Computed values

Q: What does B2GP-PLYP-D3(BJ)//ωB97X-D3(BJ) give for the gas-phase dissociation MgEt2 → MgEt + C2H5 (remark: not checked against measurements)?
A: The bond dissociation energy at 0 K is 2.26 eV.